| Compound | Space group | Functional | Result |
|---|---|---|---|
| Sc2TaGe2 | P4/mbm | DFT (r2SCAN) | mean Bader basin volume (Sc) 11.2 Å³; mean Bader basin volume (Ta) 23.2 Å³; mean Bader basin volume (Ge) 23.6 Å³ |
| Sr2GaBiP | P2_1/m | r2SCAN+rVV10 | mean Bader basin volume (Sr) 21.4 Å³; mean Bader basin volume (Ga) 25.1 Å³; mean Bader basin volume (Bi) 50.7 Å³; mean Bader basin volume (P) 36.0 Å³ |
| Y5Bi3 | P63/mcm | r2SCAN+rVV10 | mean Bader basin volume (Y) 20.9 Å³; mean Bader basin volume (Bi) 41.9 Å³ |
| TaAu4 | I4/mmm | DFT (r2SCAN) | mean Bader basin volume (Ta) 14.1 Å³; mean Bader basin volume (Au) 18.3 Å³ |
| CuAuAl | Ama2 | DFT (r2SCAN) | mean Bader basin volume (Cu) 13.5 Å³; mean Bader basin volume (Au) 22.7 Å³; mean Bader basin volume (Al) 6.9 Å³ |
| SeF | P1 | r2SCAN+rVV10 | mean Bader basin volume (Se) 26.1 Å³; mean Bader basin volume (F) 15.8 Å³ |
| C16H8N6 | P2_1/c | r2SCAN+rVV10 | mean Bader basin volume (C) 10.3 Å³; mean Bader basin volume (H) 6.0 Å³; mean Bader basin volume (N) 16.7 Å³ |
| La8Co3Pd2 | C2/m | DFT (r2SCAN) | mean Bader basin volume (La) 30.2 Å³; mean Bader basin volume (Co) 26.2 Å³; mean Bader basin volume (Pd) 35.4 Å³ |
| Sr5Ga2Sn5 | C2/m | DFT (r2SCAN) | mean Bader basin volume (Sr) 22.0 Å³; mean Bader basin volume (Ga) 26.7 Å³; mean Bader basin volume (Sn) 44.8 Å³ |
| Na3LiMn2O6 | C2/m | r2SCAN+U | mean Bader basin volume (Na) 7.4 Å³; mean Bader basin volume (Li) 2.8 Å³; mean Bader basin volume (Mn) 6.8 Å³; mean Bader basin volume (O) 13.0 Å³ |
| SrV3(BO3)4 | P1 | r2SCAN+U | mean Bader basin volume (Sr) 15.6 Å³; mean Bader basin volume (V) 7.6 Å³; mean Bader basin volume (B) 1.5 Å³; mean Bader basin volume (O) 13.2 Å³ |
| C16H19NO2 | C2 | r2SCAN+rVV10 | mean Bader basin volume (C) 10.4 Å³; mean Bader basin volume (H) 6.0 Å³; mean Bader basin volume (O) 17.1 Å³; mean Bader basin volume (N) 14.1 Å³ |
| Tm2Te4SO14 | P-1 | DFT (r2SCAN) | mean Bader basin volume (Tm) 12.0 Å³; mean Bader basin volume (Te) 18.1 Å³; mean Bader basin volume (S) 3.5 Å³; mean Bader basin volume (O) 14.0 Å³ |
| Ba2TiSe3S | Immm | r2SCAN+rVV10 | mean Bader basin volume (Ba) 27.0 Å³; mean Bader basin volume (Ti) 9.3 Å³; mean Bader basin volume (Se) 34.9 Å³; mean Bader basin volume (S) 25.2 Å³ |
| NaSi2O4(OH)·H2O | Fdd2 | DFT (r2SCAN) | mean Bader basin volume (Na) 8.8 Å³; mean Bader basin volume (H) 1.6 Å³; mean Bader basin volume (Si) 2.8 Å³; mean Bader basin volume (O) 18.2 Å³ |
| Ca12Be17O29 | F-43m | DFT (r2SCAN) | mean Bader basin volume (Ca) 11.7 Å³; mean Bader basin volume (Be) 1.5 Å³; mean Bader basin volume (O) 16.3 Å³ |
| Y2Co15Al2 | R-3m | DFT (r2SCAN) | mean Bader basin volume (Y) 14.1 Å³; mean Bader basin volume (Co) 13.4 Å³; mean Bader basin volume (Al) 7.3 Å³ |
| PdPuOTe2 | P4/nmm | DFT (r2SCAN) | mean Bader basin volume (Pd) 18.6 Å³; mean Bader basin volume (Pu) 18.6 Å³; mean Bader basin volume (O) 11.6 Å³; mean Bader basin volume (Te) 31.1 Å³ |
| TiPt2Cu2 | C2/m | DFT (r2SCAN) | mean Bader basin volume (Ti) 9.0 Å³; mean Bader basin volume (Pt) 18.5 Å³; mean Bader basin volume (Cu) 11.6 Å³ |
| chromium monoarsenide | P6_3/mmc | DFT (r2SCAN) | mean Bader basin volume (Cr) 11.0 Å³; mean Bader basin volume (As) 22.4 Å³ |
| Sc2ZrAg | P4/mmm | DFT (r2SCAN) | mean Bader basin volume (Sc) 13.9 Å³; mean Bader basin volume (Zr) 31.9 Å³; mean Bader basin volume (Ag) 27.8 Å³ |
| CsNpV2O8 | C2/m | r2SCAN+U | mean Bader basin volume (Cs) 37.5 Å³; mean Bader basin volume (Np) 15.4 Å³; mean Bader basin volume (V) 7.9 Å³; mean Bader basin volume (O) 18.8 Å³ |
| Ra2Cu2Cm2Ti2O11 | P4/mmm | r2SCAN+U | mean Bader basin volume (Ra) 24.3 Å³; mean Bader basin volume (Cu) 10.2 Å³; mean Bader basin volume (Cm) 16.3 Å³; mean Bader basin volume (Ti) 6.6 Å³; mean Bader basin volume (O) 12.1 Å³ |
| La8Zn2Al | C2/m | DFT (r2SCAN) | mean Bader basin volume (La) 30.5 Å³; mean Bader basin volume (Zn) 30.8 Å³; mean Bader basin volume (Al) 37.1 Å³ |
| BaRh2Ge2 | I4/mmm | DFT (r2SCAN) | mean Bader basin volume (Ba) 26.3 Å³; mean Bader basin volume (Rh) 19.9 Å³; mean Bader basin volume (Ge) 20.5 Å³ |
| Mg3MnS4 | P2/c | DFT (r2SCAN) | mean Bader basin volume (Mg) 5.6 Å³; mean Bader basin volume (Mn) 11.4 Å³; mean Bader basin volume (S) 28.1 Å³ |
| C30H24N4 | P-1 | r2SCAN+rVV10 | mean Bader basin volume (C) 10.8 Å³; mean Bader basin volume (H) 6.6 Å³; mean Bader basin volume (N) 14.4 Å³ |
| PdZn3 | I4/mmm | DFT (r2SCAN) | mean Bader basin volume (Pd) 17.7 Å³; mean Bader basin volume (Zn) 12.6 Å³ |
| Li2HgSnSe4 | I-42m | r2SCAN+rVV10 | mean Bader basin volume (Li) 3.7 Å³; mean Bader basin volume (Hg) 27.1 Å³; mean Bader basin volume (Sn) 21.2 Å³; mean Bader basin volume (Se) 37.5 Å³ |
| zinc metagermanate | Amm2 | DFT (r2SCAN) | mean Bader basin volume (Zn) 10.4 Å³; mean Bader basin volume (Ge) 8.2 Å³; mean Bader basin volume (O) 15.9 Å³ |
| Y3Ru | Pnma | DFT (r2SCAN) | mean Bader basin volume (Y) 22.5 Å³; mean Bader basin volume (Ru) 40.0 Å³ |
| Fr2AgIrF6 | Fm-3m | DFT (r2SCAN) | mean Bader basin volume (Fr) 34.3 Å³; mean Bader basin volume (Ag) 18.7 Å³; mean Bader basin volume (Ir) 13.7 Å³; mean Bader basin volume (F) 13.4 Å³ |